r²SCAN gives Hg4CsP3 (P4/mmm, #123) a volumetric mass density of 7.98 g cm⁻³, an energy above the convex hull of competing phases of 311 meV/atom, an E_coh per atom of 1.52 eV/atom and a total density of states (TDOS) at E_F of 0.22 per eV per atom.